formula & symmetry & theory & result \\
\hline
orthorhombic CdZnSe2 & Pmn2_1 & r2SCAN and r2SCAN+rVV10 & largest electro-optic tensor element r_ij 3.14 pm/V; maximum n³r 50.8 pm/V; max. EO figure of merit n³r/ε_r (ε_r parallel to the field) 5.16 pm/V \\
tetragonal Mg3Rh4Si & I4/mmm & r2SCAN & superconducting transition temperature for μ* = 0.10 0.00 K; superconducting transition temperature for μ* = 0.16 0.00 K \\